the reaction ZrBr4* + AlH2* → AlH2Br* + ZrBr3* on Al-terminated D023-ZrAl3(110) / RPBE//rev-vdW-DF2 (remark: this method puts whole depositions too far uphill) / reaction energy (each species adsorbed separately) 0.05 eV
the reaction BH* → B* + H* on Pt(111) / r2SCAN+rVV10//rev-vdW-DF2 (remark: not checked against measurements) / reaction energy (each species adsorbed separately) 0.11 eV
reaction Hf(CH3O)(MeCp)2(CH3)(NH)* → Hf(CH3O)(MeCp)2(CH3)* + NH* on Hf/N-terminated HfN(100) / r2SCAN+rVV10//rev-vdW-DF2 (remark: this method puts whole depositions too far uphill) / reaction energy (each species adsorbed separately) 0.23 eV
the reaction HCOOH* + F* → HCOO* + HF* on Ir(211) precovered with 12.8 F per nm², 1.09 nm² cell / r2SCAN+rVV10//rev-vdW-DF2 (remark: not checked against measurements; the layer rearranges into a higher form than its reference, and a lower one may exist; an adsorbed state may be short-lived) / reaction energy (each species adsorbed separately) -0.73 eV
B/P co-doped amorphous silica (3 B and 2 P per 14 Si, Si28B6P4O75 supercell), reaction Si-O + HBr → Si-Br + H-O of one molecule with one Si-O bond, for one representative 1.61 Å Si–O bond, attacked Si coordinated by 4 O, leaving O by 2 Si, Si–O–Si angle 150° / PBE0-D3(BJ) on r2SCAN+rVV10 geometries (remark: the same calculation in r2SCAN+rVV10 missed its lab check on reaction energies; the glass is a bond-switching model) / reaction energy (from the free gas and the empty glass, negative if favourable) 1.10 eV
formation of Ta(CH3OH)(CH3O)(NH)* from Ta(CH3O)2(NH2)* on the N-terminated (10-11) facet of ε-phase TaN / RPBE//rev-vdW-DF2 (remark: this method puts whole depositions too far uphill) / reaction energy (each species adsorbed separately) 1.01 eV
ZrO2 with an amorphous structure, reaction Zr-O + H2S → Zr-SH + H-O of one molecule with one Zr-O bond, average of 3 typical bonds / rev-vdW-DF2 on r2SCAN+rVV10 geometries (remark: the same calculation in r2SCAN+rVV10 missed its lab check on reaction energies; a learned potential made the glass; the search is unsure in glasses with a metal; many such bonds gave no path; at some sites the attacked bond doesn't fully break) / reaction energy (from the free gas and the empty glass, negative if favourable) 1.29 eV
Co(CH2CHCH)(ads) → Co(ads) + CH2CHCH(ads) on CoSi2(110) with mixed Co/Si termination / optB88-vdW//rev-vdW-DF2 (remark: this method puts whole depositions too far uphill) / reaction energy (each species adsorbed separately) -0.72 eV
CH2CO* → CH2C* + O* on the Ni/Si-terminated NiSi(010) surface (lattice parameters b < a < c) / RPBE//rev-vdW-DF2 (remark: not checked against measurements) / reaction energy (each species adsorbed separately) -0.81 eV
the reaction HCN* → CN* + H* on Si-terminated HfSi(210) (axes b < c < a) / rev-vdW-DF2 (remark: not checked against measurements) / reaction energy (each species adsorbed separately) 0.14 eV
H-transfer step from adsorbed SiH2(CH3)2 to the Ni(111) surface, SiH2(CH3)2* → SiH(CH3)2* + H* / RPBE//rev-vdW-DF2 (remark: not checked against measurements) / reaction energy (each species adsorbed separately) -1.24 eV
the reaction CH3* → CH2* + H* on Si-terminated tetragonal WSi2(112) precovered with 4.8 CH3 per nm², 1.24 nm² cell / rev-vdW-DF2 (remark: not checked against measurements) / reaction energy (each species adsorbed separately) -0.34 eV